Simulation summary

r2SCAN predicts that CsRu2O8 (R-3m) has an atomic volume of 18.7 A^3/atom.

r2SCAN gives Ti9Cr4Co (P63/mmc) an atomic volume of 15.7 A^3/atom.

r2SCAN gives FrAsTeO6 (P312) an atomic volume of 17.2 A^3/atom.

r2SCAN+rVV10 gives Nb2PdSe6 (C2/m) an atomic volume of 22.2 A^3/atom.

r2SCAN gives SrOsTeO6 (P312) an atomic volume of 14.4 A^3/atom.

r2SCAN gives Hf3PdZn2 (P4mm) an atomic volume of 18.0 A^3/atom.

r2SCAN predicts that CaPt3 (R-3m) has an atomic volume of 18.4 A^3/atom.

r2SCAN predicts that V3Co5 (Cmmm) has an atomic volume of 11.7 A^3/atom.

r2SCAN+U gives Sr2AlMoO6 (I4/mmm) an atomic volume of 11.6 A^3/atom.

r2SCAN+rVV10 gives CaPb2Sn3Te6 (C2/m) an atomic volume of 32.8 A^3/atom.

r2SCAN predicts that Sr2Ag2RuO6 (C2/m) has an atomic volume of 17.9 A^3/atom.

r2SCAN gives TiRuRhAl (F-43m) an atomic volume of 13.8 A^3/atom.

r2SCAN gives ScCrGe2 (Pbam) an atomic volume of 16.7 A^3/atom.

r2SCAN+rVV10 gives KGeAs (P63mc) an atomic volume of 26.8 A^3/atom.

r2SCAN+rVV10 gives C30H26Co3O16 (P-1) an atomic volume of 10.0 A^3/atom.

r2SCAN predicts that CoNi2Zn (Cmmm) has an atomic volume of 11.2 A^3/atom.

r2SCAN gives TlPrMo2O8 (P4/nnc) an atomic volume of 16.0 A^3/atom.

r2SCAN gives CsCrOsO6 (P312) an atomic volume of 16.8 A^3/atom.

r2SCAN gives ScHf2Al2 (P4/mbm) an atomic volume of 20.1 A^3/atom.

r2SCAN predicts that Ca4CuAg3 (Pmm2) has an atomic volume of 26.1 A^3/atom.

r2SCAN+rVV10 predicts that HfTi2Te6 (P-31m) has an atomic volume of 28.4 A^3/atom.

r2SCAN predicts that La2MnCdAs2O2 (P-4m2) has an atomic volume of 20.1 A^3/atom.

r2SCAN+rVV10 predicts that GdZnInSe3 (Cmcm) has an atomic volume of 26.5 A^3/atom.

r2SCAN gives Na3U3TaN8 (R-3m) an atomic volume of 15.1 A^3/atom.